Computed values

[DFT-HSE06] O4PtTi in I4_1md, #109: mean atomic volume = 11 Å³/atom
[DFT-r2SCAN] BGa2P3 in Cmc2_1, #36, uniaxially strained by +0.75% along [010] (remark: without LO-TO splitting): highest phonon wavenumber at q = 0 (without LO–TO splitting) = 690 cm-1